Simulation summary

Calculations on La2Ni3AlSn4 [P-4m2] with r²SCAN yield a free-carrier plasma frequency of 3.95 eV, an RMS Fermi velocity of 5.30 ×10⁵ m/s, a ρλ of 18.0 ×10⁻¹⁶ Ω m², a lowest free-carrier plasma energy of 2.43 eV, a max. plasma freq. of 4.52 eV and a ρ0λ along the best axis of 14.0 ×10⁻¹⁶ Ω m².
Calculations on C₁₂H₉Ag₃As₂N₂O₁₂ [P1̄, triclinic] with r²SCAN+rVV10 shifted to the HSE06 gap yield a refractive index n for 589 nm light polarised nearly normal to the b–c plane of 1.71, a RI at 589 nm (34° from the c axis) of 2.07 and a n (λ = 589 nm, E at 23° to b) of 2.15.